Computed values

formula, case, method, remark, energy relative to AbC AbbA stacking [meV per unit cell], interlayer spacing d (between the facing atomic planes) [angstrom], potential step ΔV (upper minus lower vacuum) [mV]
a bilayer of GaSe-type Ga2SSe (Se-Ga-Ga-S from the bottom) on HfS2 with its upper layer shifted 5/12 of the cell's long diagonal from AbC CaaC stacking, "sites lettered from the bottom, anions in capitals, strained to a common lattice, AbC AbbA is at 1/3", r²SCAN+rVV10, not checked against measurements, 8.60, 3.226, -165.2